Relaxed structures from a DFT study of the reaction Sn(NMe2)4 → Sn(NMe2)3* + NMe2* (dissociative adsorption) on bare wurtzite ZnO(10-10)

They can include metastable forms and reference structures, such as a clean host or a free molecule. Learned potentials proposed many of the starting structures, and made any amorphous part.

A slab (C8H24N4O64SnZn64), relaxed in r2SCAN+rVV10 with the first 64 atoms held:
165
Lattice="12.9027 0 0 0 10.3924 0 0 0 30" pbc="T T F"
O 1.611 1.972 6
O 4.837 1.972 6
O 8.062 1.972 6
O 11.288 1.972 6
O 1.611 7.168 6
O 4.837 7.168 6
O 8.062 7.168 6
O 11.288 7.168 6
Zn 1.607 0.163 6.344
Zn 4.833 0.163 6.344
Zn 8.059 0.163 6.344
Zn 11.284 0.163 6.344
Zn 1.607 5.359 6.344
Zn 4.833 5.359 6.344
Zn 8.059 5.359 6.344
Zn 11.284 5.359 6.344
Zn 3.224 2.578 6.815
Zn 6.45 2.578 6.815
Zn 9.675 2.578 6.815
Zn 12.901 2.578 6.815
Zn 3.224 7.774 6.815
Zn 6.45 7.774 6.815
Zn 9.675 7.774 6.815
Zn 12.901 7.774 6.815
O 3.22 4.541 6.964
O 6.446 4.541 6.964
O 9.671 4.541 6.964
O 12.897 4.541 6.964
O 3.22 9.737 6.964
O 6.446 9.737 6.964
O 9.671 9.737 6.964
O 12.897 9.737 6.964
O 0.003 1.941 8.765
O 3.228 1.941 8.765
O 6.454 1.941 8.765
O 9.68 1.941 8.765
O 0.003 7.137 8.765
O 3.228 7.137 8.765
O 6.454 7.137 8.765
O 9.68 7.137 8.765
Zn -0.001 5.179 8.878
Zn 3.225 5.179 8.878
Zn 6.45 5.179 8.878
Zn 9.676 5.179 8.878
Zn -0.001 10.376 8.878
Zn 3.225 10.376 8.878
Zn 6.45 10.376 8.878
Zn 9.676 10.376 8.878
Zn 1.616 2.556 9.675
Zn 4.841 2.556 9.675
Zn 8.067 2.556 9.675
Zn 11.293 2.556 9.675
Zn 1.616 7.752 9.675
Zn 4.841 7.752 9.675
Zn 8.067 7.752 9.675
Zn 11.293 7.752 9.675
O 1.612 4.53 9.758
O 4.838 4.53 9.758
O 8.064 4.53 9.758
O 11.289 4.53 9.758
O 1.612 9.726 9.758
O 4.838 9.726 9.758
O 8.064 9.726 9.758
O 11.289 9.726 9.758
O 8.028 7.129 11.549
Zn 11.341 -0.001 11.573
O 1.614 1.928 11.574
O 4.874 1.934 11.575
O 8.068 1.948 11.573
O 11.286 1.964 11.573
Zn 1.628 5.155 11.645
Zn 4.832 5.171 11.643
Zn 8.034 5.16 11.629
Zn 11.321 5.179 11.629
O 1.618 7.132 11.563
O 4.828 7.15 11.586
O 11.336 7.15 11.574
Zn 4.825 10.348 11.64
Zn 8.002 10.375 11.584
Zn 1.611 10.34 11.655
O 9.683 9.679 12.345
Zn 0.008 2.6 12.443
Zn 3.248 2.57 12.444
Zn 9.662 2.678 12.417
Zn 9.663 7.706 12.396
Zn 6.476 2.601 12.505
O 9.681 4.616 12.541
Zn 0.051 7.779 12.501
Zn 3.2 7.775 12.511
Zn 6.448 7.759 12.493
O 3.232 4.531 12.572
O 0.007 4.556 12.583
O 6.443 4.56 12.58
O 3.223 9.746 12.579
O 6.454 9.734 12.577
O 12.863 9.755 12.606
Zn 9.679 0.118 14.02
O 9.737 2.01 14.309
O 9.639 7.175 14.315
O 3.262 1.893 14.361
O 12.87 1.916 14.374
O 6.499 1.964 14.41
O 0.031 7.241 14.429
O 3.182 7.186 14.403
O 6.492 7.154 14.417
Zn 6.413 0.012 14.451
Zn 6.492 5.146 14.533
Zn 3.223 5.225 14.516
Zn 9.631 5.183 14.488
Zn 0.035 5.26 14.514
Zn 3.212 10.302 14.542
Zn 0.004 10.359 14.501
Zn 1.635 2.712 14.919
Zn 11.325 2.884 14.927
Zn 11.269 7.922 14.899
Zn 4.851 2.779 14.957
Zn 4.826 7.914 14.986
Zn 8.067 7.845 15.249
O 8.203 9.872 15.183
Zn 8.131 2.604 15.343
O 1.614 4.514 15.279
O 4.84 4.585 15.343
O 11.291 4.676 15.336
O 1.563 9.762 15.344
O 8.085 4.504 15.367
O 4.883 9.74 15.378
O 10.985 9.783 15.418
Zn 1.62 7.864 15.535
Sn 9.468 10.058 16.843
H 6.532 0.695 17.116
N 8.467 1.579 17.146
H 10.449 7.128 17.18
N 8.56 8.088 17.212
N 1.769 7.034 17.262
H 12.557 9.735 17.343
H 12.734 6.247 17.357
H 3.746 7.668 17.49
H 10.219 2.701 17.564
H 3.538 5.9 17.553
H 9.103 6.092 17.633
H 6.607 8.801 17.603
C 7.121 1.384 17.728
H 1.101 5.081 17.71
C 9.509 7.102 17.742
H 6.592 2.345 17.761
C 0.808 6.134 17.835
C 3.078 6.864 17.827
C 9.22 2.541 17.975
H 8.695 3.502 17.965
H 6.872 7.099 18.015
C 7.33 8.096 18.022
C 12.12 9.632 18.336
N 10.795 10.227 18.397
H 12.135 8.566 18.613
H 7.161 0.999 18.755
H 9.747 7.286 18.796
H 0.692 6.321 18.917
H 3.045 6.901 18.929
H 9.331 2.207 19.011
H 12.784 10.155 19.038
H 7.527 8.367 19.067
H 9.196 0.112 19.744
C 10.223 10.126 19.724
H 10.202 9.095 20.116
H 10.804 0.334 20.438

A slab (C8H24N4O64SnZn64), relaxed in r2SCAN+rVV10 with the first 64 atoms held:
165
Lattice="12.9027 0 0 0 10.3924 0 0 0 30" pbc="T T F"
O 1.611 1.972 6
O 4.837 1.972 6
O 8.062 1.972 6
O 11.288 1.972 6
O 1.611 7.168 6
O 4.837 7.168 6
O 8.062 7.168 6
O 11.288 7.168 6
Zn 1.607 0.163 6.344
Zn 4.833 0.163 6.344
Zn 8.059 0.163 6.344
Zn 11.284 0.163 6.344
Zn 1.607 5.359 6.344
Zn 4.833 5.359 6.344
Zn 8.059 5.359 6.344
Zn 11.284 5.359 6.344
Zn 3.224 2.578 6.815
Zn 6.45 2.578 6.815
Zn 9.675 2.578 6.815
Zn 12.901 2.578 6.815
Zn 3.224 7.774 6.815
Zn 6.45 7.774 6.815
Zn 9.675 7.774 6.815
Zn 12.901 7.774 6.815
O 3.22 4.541 6.964
O 6.446 4.541 6.964
O 9.671 4.541 6.964
O 12.897 4.541 6.964
O 3.22 9.737 6.964
O 6.446 9.737 6.964
O 9.671 9.737 6.964
O 12.897 9.737 6.964
O 0.003 1.941 8.765
O 3.228 1.941 8.765
O 6.454 1.941 8.765
O 9.68 1.941 8.765
O 0.003 7.137 8.765
O 3.228 7.137 8.765
O 6.454 7.137 8.765
O 9.68 7.137 8.765
Zn -0.001 5.179 8.878
Zn 3.225 5.179 8.878
Zn 6.45 5.179 8.878
Zn 9.676 5.179 8.878
Zn -0.001 10.376 8.878
Zn 3.225 10.376 8.878
Zn 6.45 10.376 8.878
Zn 9.676 10.376 8.878
Zn 1.616 2.556 9.675
Zn 4.841 2.556 9.675
Zn 8.067 2.556 9.675
Zn 11.293 2.556 9.675
Zn 1.616 7.752 9.675
Zn 4.841 7.752 9.675
Zn 8.067 7.752 9.675
Zn 11.293 7.752 9.675
O 1.612 4.53 9.758
O 4.838 4.53 9.758
O 8.064 4.53 9.758
O 11.289 4.53 9.758
O 1.612 9.726 9.758
O 4.838 9.726 9.758
O 8.064 9.726 9.758
O 11.289 9.726 9.758
O 1.63 7.135 11.547
O 11.293 7.127 11.528
Zn 11.314 -0.001 11.575
O 1.623 1.914 11.562
O 4.857 1.93 11.567
O 8.066 1.939 11.56
O 11.261 1.959 11.562
Zn 1.621 5.164 11.641
Zn 4.83 5.182 11.642
Zn 8.058 5.185 11.631
Zn 11.314 5.17 11.629
O 4.827 7.162 11.612
O 8.09 7.154 11.589
Zn 4.82 10.34 11.647
Zn 8.028 10.361 11.601
Zn 1.615 10.329 11.663
Zn 0.001 2.539 12.433
Zn 3.238 2.571 12.447
Zn 9.645 2.673 12.433
Zn 12.901 7.814 12.406
O 9.688 9.66 12.374
Zn 6.47 2.608 12.47
O 0.008 4.489 12.516
Zn 6.477 7.758 12.497
O 3.23 4.537 12.565
O 6.45 4.57 12.551
O 9.684 4.615 12.558
Zn 9.732 7.685 12.552
Zn 3.179 7.759 12.553
O 3.223 9.726 12.583
O 6.455 9.731 12.557
O 12.854 9.787 12.589
Zn 9.763 0.027 14.083
O 12.871 7.167 14.192
O 9.713 1.955 14.293
Zn 6.423 0.004 14.431
O 3.231 1.892 14.364
O 12.863 1.873 14.367
O 6.469 1.961 14.357
Zn 0.011 5.239 14.397
O 6.528 7.178 14.438
Zn 3.212 5.2 14.516
Zn 6.499 5.164 14.505
Zn 9.677 5.227 14.514
O 3.137 7.176 14.491
O 9.83 7.22 14.488
Zn 12.857 10.306 14.527
Zn 3.184 10.289 14.552
Zn 1.599 2.717 14.92
Zn 4.835 2.775 14.926
Zn 11.296 2.822 14.904
Zn 4.829 7.903 14.982
O 8.19 9.855 15.173
Zn 8.099 2.623 15.274
O 1.582 4.526 15.257
O 8.098 4.524 15.312
O 4.849 4.586 15.305
O 11.318 4.607 15.304
Zn 8.156 7.831 15.263
O 1.545 9.704 15.316
O 4.876 9.736 15.341
Zn 1.441 7.773 15.415
Zn 11.497 7.747 15.483
O 10.976 9.809 15.563
H 12.76 5.342 16.941
N 0.06 7.458 16.912
Sn 9.378 10.122 16.878
H 6.386 0.682 16.978
N 8.286 1.641 17.066
N 8.492 8.173 17.283
H 6.488 8.858 17.371
H 0.333 9.475 17.432
H 9.944 2.873 17.542
H 12.026 1.041 17.622
C 6.941 1.375 17.615
C 0.041 6.171 17.619
H 10.383 7.27 17.577
H 6.373 2.314 17.67
H 9 6.179 17.749
H 6.723 7.164 17.84
C 8.966 2.603 17.949
C 7.154 8.171 17.9
C 0.243 8.506 17.916
H 8.373 3.521 18.003
C 9.358 7.194 17.952
H 0.997 5.999 18.131
H 12.157 6.163 18.391
H 1.165 8.328 18.489
C 11.634 0.843 18.624
H 6.985 0.963 18.633
H 12.308 8.534 18.624
N 10.52 10.316 18.566
H 9.103 2.21 18.962
H 9.394 7.347 19.037
H 7.181 8.454 18.961
H 11.371 1.805 19.091
H 12.458 0.412 19.21
H 9.04 9.455 19.784
C 9.933 10.079 19.863
H 9.644 0.614 20.386
H 10.644 9.551 20.518

A slab (C8H24N4O64SnZn64), relaxed in r2SCAN+rVV10 with the first 64 atoms held:
165
Lattice="12.9027 0 0 0 10.3924 0 0 0 30" pbc="T T F"
O 1.611 1.972 6
O 4.837 1.972 6
O 8.062 1.972 6
O 11.288 1.972 6
O 1.611 7.168 6
O 4.837 7.168 6
O 8.062 7.168 6
O 11.288 7.168 6
Zn 1.607 0.163 6.344
Zn 4.833 0.163 6.344
Zn 8.059 0.163 6.344
Zn 11.284 0.163 6.344
Zn 1.607 5.359 6.344
Zn 4.833 5.359 6.344
Zn 8.059 5.359 6.344
Zn 11.284 5.359 6.344
Zn 3.224 2.578 6.815
Zn 6.45 2.578 6.815
Zn 9.675 2.578 6.815
Zn 12.901 2.578 6.815
Zn 3.224 7.774 6.815
Zn 6.45 7.774 6.815
Zn 9.675 7.774 6.815
Zn 12.901 7.774 6.815
O 3.22 4.541 6.964
O 6.446 4.541 6.964
O 9.671 4.541 6.964
O 12.897 4.541 6.964
O 3.22 9.737 6.964
O 6.446 9.737 6.964
O 9.671 9.737 6.964
O 12.897 9.737 6.964
O 0.003 1.941 8.765
O 3.228 1.941 8.765
O 6.454 1.941 8.765
O 9.68 1.941 8.765
O 0.003 7.137 8.765
O 3.228 7.137 8.765
O 6.454 7.137 8.765
O 9.68 7.137 8.765
Zn -0.001 5.179 8.878
Zn 3.225 5.179 8.878
Zn 6.45 5.179 8.878
Zn 9.676 5.179 8.878
Zn -0.001 10.376 8.878
Zn 3.225 10.376 8.878
Zn 6.45 10.376 8.878
Zn 9.676 10.376 8.878
Zn 1.616 2.556 9.675
Zn 4.841 2.556 9.675
Zn 8.067 2.556 9.675
Zn 11.293 2.556 9.675
Zn 1.616 7.752 9.675
Zn 4.841 7.752 9.675
Zn 8.067 7.752 9.675
Zn 11.293 7.752 9.675
O 1.612 4.53 9.758
O 4.838 4.53 9.758
O 8.064 4.53 9.758
O 11.289 4.53 9.758
O 1.612 9.726 9.758
O 4.838 9.726 9.758
O 8.064 9.726 9.758
O 11.289 9.726 9.758
O 1.631 7.127 11.549
O 4.844 1.918 11.565
O 8.086 1.937 11.573
O 11.281 1.934 11.554
O 1.609 1.957 11.56
Zn 1.642 5.162 11.635
Zn 4.843 5.171 11.64
Zn 8.06 5.172 11.642
Zn 11.267 5.179 11.624
O 4.83 7.149 11.566
O 11.305 7.146 11.571
O 8.079 7.153 11.588
Zn 1.653 10.387 11.581
Zn 8.052 10.351 11.645
Zn 11.248 10.359 11.6
Zn 4.819 10.333 11.668
Zn 6.462 2.579 12.441
Zn 12.876 2.652 12.407
O 0.012 9.662 12.356
Zn 3.234 2.564 12.451
Zn 9.701 2.603 12.488
O 12.897 4.593 12.515
Zn 0.035 7.692 12.519
Zn 3.208 7.796 12.482
Zn 6.439 7.774 12.47
Zn 9.714 7.758 12.501
O 3.243 4.521 12.55
O 6.452 4.543 12.557
O 9.672 4.564 12.561
O 6.444 9.739 12.574
O 9.678 9.731 12.563
O 3.176 9.771 12.62
Zn 0.074 0.001 14.082
O 0.041 1.933 14.256
O 3.214 7.23 14.342
Zn 9.67 0.006 14.444
O 3.198 1.868 14.377
O 6.457 1.938 14.365
O 9.713 1.958 14.38
O 0.053 7.184 14.429
O 6.448 7.157 14.39
O 9.755 7.165 14.43
Zn 6.448 5.18 14.51
Zn 9.719 5.156 14.518
Zn 12.848 5.191 14.458
Zn 3.244 5.266 14.466
Zn 6.42 10.355 14.526
Zn 3.111 10.29 14.572
Zn 4.812 2.737 14.942
Zn 1.615 2.811 14.866
Zn 8.083 2.774 14.947
Zn 8.088 7.937 14.959
O 1.607 4.604 15.206
Zn 4.831 7.903 15.158
O 11.424 9.843 15.183
Zn 11.362 2.594 15.29
O 11.308 4.494 15.319
O 4.819 4.55 15.292
O 8.073 4.585 15.322
Zn 11.351 7.814 15.321
O 4.777 9.779 15.327
O 8.088 9.764 15.322
Zn 1.626 7.581 15.53
O 1.298 9.758 15.533
Sn 12.637 10.06 16.898
H 4.455 7.241 16.977
N 11.707 1.658 17.081
H 9.595 9.137 17.096
H 9.72 0.927 17.199
N 2.32 7.129 17.263
N 11.517 8.242 17.34
H 3.582 8.801 17.263
H 0.657 2.653 17.364
H 3.068 5.138 17.42
H 2.61 0.46 17.545
C 3.561 7.745 17.53
H 1.328 5.309 17.615
H 9.589 7.488 17.746
C 10.405 1.56 17.769
C 12.58 2.568 17.845
C 2.279 5.796 17.827
C 10.119 8.45 17.763
H 9.956 2.557 17.854
H 12.139 3.569 17.861
H 11.774 6.261 18.007
H 0.333 7.287 18.107
C 12.152 7.263 18.236
C 2.202 0.401 18.556
H 3.883 7.644 18.579
N 0.919 10.133 18.552
H 10.5 1.153 18.785
H 10.056 8.834 18.79
H 12.737 2.226 18.872
H 2.42 5.837 18.921
H 2.157 1.422 18.972
H 2.921 10.227 19.165
H 11.921 7.483 19.285
H 12.214 9.641 19.812
C 0.32 10.058 19.862
H 0.249 0.647 20.363
H 0.91 9.403 20.521

A slab (C8H24N4O64SnZn64), relaxed in r2SCAN+rVV10 with the first 64 atoms held:
165
Lattice="12.9027 0 0 0 10.3924 0 0 0 30" pbc="T T F"
O 1.611 1.972 6
O 4.837 1.972 6
O 8.062 1.972 6
O 11.288 1.972 6
O 1.611 7.168 6
O 4.837 7.168 6
O 8.062 7.168 6
O 11.288 7.168 6
Zn 1.607 0.163 6.344
Zn 4.833 0.163 6.344
Zn 8.059 0.163 6.344
Zn 11.284 0.163 6.344
Zn 1.607 5.359 6.344
Zn 4.833 5.359 6.344
Zn 8.059 5.359 6.344
Zn 11.284 5.359 6.344
Zn 3.224 2.578 6.815
Zn 6.45 2.578 6.815
Zn 9.676 2.578 6.815
Zn 12.901 2.578 6.815
Zn 3.224 7.774 6.815
Zn 6.45 7.774 6.815
Zn 9.676 7.774 6.815
Zn 12.901 7.774 6.815
O 3.22 4.541 6.964
O 6.446 4.541 6.964
O 9.672 4.541 6.964
O 12.897 4.541 6.964
O 3.22 9.737 6.964
O 6.446 9.737 6.964
O 9.672 9.737 6.964
O 12.897 9.737 6.964
O 0.003 1.941 8.765
O 3.228 1.941 8.765
O 6.454 1.941 8.765
O 9.68 1.941 8.765
O 0.003 7.137 8.765
O 3.228 7.137 8.765
O 6.454 7.137 8.765
O 9.68 7.137 8.765
Zn -0.001 5.179 8.878
Zn 3.225 5.179 8.878
Zn 6.45 5.179 8.878
Zn 9.676 5.179 8.878
Zn -0.001 10.376 8.878
Zn 3.225 10.376 8.878
Zn 6.45 10.376 8.878
Zn 9.676 10.376 8.878
Zn 1.616 2.556 9.675
Zn 4.841 2.556 9.675
Zn 8.067 2.556 9.675
Zn 11.293 2.556 9.675
Zn 1.616 7.752 9.675
Zn 4.841 7.752 9.675
Zn 8.067 7.752 9.675
Zn 11.293 7.752 9.675
O 1.612 4.53 9.758
O 4.838 4.53 9.758
O 8.064 4.53 9.758
O 11.289 4.53 9.758
O 1.612 9.726 9.758
O 4.838 9.726 9.758
O 8.064 9.726 9.758
O 11.289 9.726 9.758
O 1.629 7.135 11.547
O 11.292 7.127 11.528
Zn 11.313 -0.001 11.575
O 1.623 1.914 11.561
O 4.857 1.929 11.567
O 8.066 1.938 11.56
O 11.261 1.959 11.562
Zn 1.62 5.164 11.641
Zn 4.83 5.181 11.643
Zn 8.058 5.185 11.632
Zn 11.314 5.169 11.63
O 4.827 7.162 11.612
O 8.09 7.154 11.589
Zn 4.821 10.34 11.648
Zn 8.028 10.36 11.602
Zn 1.615 10.329 11.663
Zn 0.001 2.538 12.433
Zn 3.238 2.57 12.448
Zn 9.645 2.673 12.432
Zn 12.9 7.813 12.406
O 9.688 9.658 12.374
Zn 6.47 2.607 12.471
O 0.008 4.489 12.516
Zn 6.477 7.757 12.498
O 3.229 4.535 12.563
O 6.45 4.569 12.551
O 9.683 4.614 12.558
Zn 9.732 7.683 12.554
Zn 3.179 7.759 12.553
O 3.223 9.727 12.582
O 6.456 9.73 12.557
O 12.854 9.786 12.588
Zn 9.76 0.023 14.085
O 12.869 7.166 14.191
O 9.712 1.951 14.292
Zn 6.424 0.002 14.433
O 3.23 1.892 14.364
O 12.865 1.873 14.366
O 6.469 1.959 14.358
Zn 0.009 5.239 14.397
O 6.527 7.176 14.439
Zn 3.21 5.2 14.514
Zn 6.5 5.162 14.505
Zn 9.676 5.227 14.516
O 3.137 7.176 14.489
O 9.83 7.219 14.49
Zn 12.859 10.305 14.524
Zn 3.184 10.288 14.553
Zn 1.598 2.719 14.92
Zn 4.835 2.775 14.926
Zn 11.294 2.818 14.901
Zn 4.828 7.902 14.981
O 8.19 9.851 15.177
Zn 8.099 2.619 15.277
O 1.581 4.528 15.257
O 8.098 4.52 15.311
O 4.848 4.587 15.301
O 11.317 4.602 15.302
Zn 8.155 7.828 15.266
O 1.546 9.7 15.316
O 4.875 9.735 15.34
Zn 1.44 7.77 15.413
Zn 11.498 7.75 15.486
O 10.977 9.808 15.563
H 12.734 5.341 16.94
N 0.06 7.454 16.912
Sn 9.381 10.116 16.881
H 6.396 0.669 16.987
N 8.292 1.636 17.068
N 8.493 8.169 17.287
H 6.49 8.859 17.384
H 0.352 9.468 17.436
H 9.951 2.867 17.541
H 12.036 1.023 17.621
C 6.95 1.366 17.621
C 0.035 6.166 17.617
H 10.381 7.255 17.569
H 6.378 2.302 17.677
H 8.991 6.176 17.762
H 6.723 7.163 17.843
C 8.973 2.599 17.948
C 7.157 8.169 17.908
C 0.251 8.5 17.919
H 8.38 3.518 17.999
C 9.359 7.19 17.955
H 0.995 5.981 18.115
H 12.162 6.166 18.399
H 1.171 8.31 18.493
C 11.64 0.833 18.623
H 7 0.955 18.639
H 12.316 8.535 18.626
N 10.525 10.306 18.567
H 9.109 2.21 18.962
H 9.406 7.349 19.038
H 7.187 8.446 18.97
H 11.378 1.799 19.081
H 12.46 0.405 19.217
H 9.043 9.453 19.789
C 9.939 10.073 19.866
H 9.656 0.61 20.388
H 10.649 9.543 20.52

A slab (C8H24N4O64SnZn64), relaxed in r2SCAN+rVV10 with the first 64 atoms held:
165
Lattice="12.9027 0 0 0 10.3924 0 0 0 30" pbc="T T F"
O 1.611 1.972 6
O 4.837 1.972 6
O 8.062 1.972 6
O 11.288 1.972 6
O 1.611 7.168 6
O 4.837 7.168 6
O 8.062 7.168 6
O 11.288 7.168 6
Zn 1.607 0.163 6.344
Zn 4.833 0.163 6.344
Zn 8.059 0.163 6.344
Zn 11.284 0.163 6.344
Zn 1.607 5.359 6.344
Zn 4.833 5.359 6.344
Zn 8.059 5.359 6.344
Zn 11.284 5.359 6.344
Zn 3.224 2.578 6.815
Zn 6.45 2.578 6.815
Zn 9.675 2.578 6.815
Zn 12.901 2.578 6.815
Zn 3.224 7.774 6.815
Zn 6.45 7.774 6.815
Zn 9.675 7.774 6.815
Zn 12.901 7.774 6.815
O 3.22 4.541 6.964
O 6.446 4.541 6.964
O 9.671 4.541 6.964
O 12.897 4.541 6.964
O 3.22 9.737 6.964
O 6.446 9.737 6.964
O 9.671 9.737 6.964
O 12.897 9.737 6.964
O 0.003 1.941 8.765
O 3.228 1.941 8.765
O 6.454 1.941 8.765
O 9.68 1.941 8.765
O 0.003 7.137 8.765
O 3.228 7.137 8.765
O 6.454 7.137 8.765
O 9.68 7.137 8.765
Zn -0.001 5.179 8.878
Zn 3.225 5.179 8.878
Zn 6.45 5.179 8.878
Zn 9.676 5.179 8.878
Zn -0.001 10.376 8.878
Zn 3.225 10.376 8.878
Zn 6.45 10.376 8.878
Zn 9.676 10.376 8.878
Zn 1.616 2.556 9.675
Zn 4.841 2.556 9.675
Zn 8.067 2.556 9.675
Zn 11.293 2.556 9.675
Zn 1.616 7.752 9.675
Zn 4.841 7.752 9.675
Zn 8.067 7.752 9.675
Zn 11.293 7.752 9.675
O 1.612 4.53 9.758
O 4.838 4.53 9.758
O 8.064 4.53 9.758
O 11.289 4.53 9.758
O 1.612 9.726 9.758
O 4.838 9.726 9.758
O 8.064 9.726 9.758
O 11.289 9.726 9.758
O 11.288 1.934 11.548
O 11.293 7.122 11.538
O 1.6 1.934 11.559
O 4.841 1.931 11.567
O 8.091 1.933 11.571
Zn 4.841 5.149 11.643
Zn 1.618 5.163 11.638
Zn 8.064 5.155 11.64
Zn 11.285 5.151 11.635
O 1.604 7.141 11.567
O 4.836 7.128 11.561
O 8.07 7.133 11.56
Zn 4.833 10.349 11.648
Zn 1.606 10.357 11.638
Zn 8.072 10.354 11.639
Zn 11.298 10.367 11.618
Zn 3.215 2.573 12.44
Zn 6.468 2.567 12.441
Zn 3.222 7.781 12.435
Zn 6.454 7.777 12.431
Zn 9.702 7.763 12.444
Zn 9.712 2.578 12.496
Zn 12.876 2.605 12.456
O 9.674 4.535 12.539
O 0.002 4.562 12.539
Zn 12.875 7.752 12.465
O 9.702 9.732 12.55
O 3.227 4.534 12.551
O 6.453 4.528 12.552
O 3.215 9.741 12.571
O 6.456 9.736 12.553
O 12.889 9.722 12.556
O 12.892 1.948 14.31
O 6.434 7.124 14.344
O 9.72 7.124 14.312
Zn 0.024 0.008 14.42
O 3.208 1.938 14.364
O 6.476 1.934 14.367
O 9.709 1.937 14.388
O 3.227 7.146 14.355
O 12.853 7.152 14.363
Zn 9.666 10.378 14.428
Zn 9.721 5.138 14.477
Zn 3.229 5.173 14.495
Zn 6.452 5.156 14.498
Zn 12.859 5.154 14.487
Zn 3.201 10.366 14.523
Zn 6.475 10.358 14.504
Zn 1.582 2.787 14.942
Zn 1.588 7.917 14.945
Zn 8.088 7.871 14.928
Zn 4.841 2.739 14.952
Zn 8.097 2.774 14.968
Zn 4.841 7.972 14.959
O 4.837 4.549 15.314
O 11.291 4.499 15.319
O 1.602 4.601 15.306
O 8.08 4.587 15.32
Zn 11.27 7.775 15.292
O 1.571 9.733 15.341
O 8.1 9.691 15.271
O 4.84 9.78 15.325
Zn 11.314 2.593 15.383
O 11.307 9.831 15.439
H 0.8 1.242 16.835
H 8.665 1.24 17.004
H 9.574 6.22 17.143
N 11.678 1.802 17.207
H 0.538 2.99 17.194
N 11.047 7.751 17.254
H 8.937 7.889 17.298
C 0.228 1.961 17.434
Sn 11.221 10.005 17.519
H 11.965 5.881 17.569
C 9.731 7.201 17.612
H 0.178 7.252 17.559
H 7.49 0.125 17.674
H 1.294 9.175 17.683
C 8.367 0.736 17.929
C 12.089 6.926 17.879
H 9.929 2.718 17.996
H 11.387 3.705 18.068
C 11.001 2.685 18.179
N 9.454 10.333 18.448
H 0.493 1.783 18.48
H 8.055 1.504 18.655
H 9.631 7.07 18.695
C 1.123 9.45 18.726
H 1.775 10.317 18.923
H 12.057 6.991 18.973
N 12.635 9.754 18.98
H 11.167 2.361 19.212
H 1.474 8.63 19.371
H 8.21 8.94 19.458
C 9.077 9.597 19.632
H 9.9 8.975 19.987
C 12.447 10.384 20.267
H 11.408 0.29 20.416
H 0.173 0.89 20.4
H 8.804 10.283 20.45
H 12.714 9.69 21.079
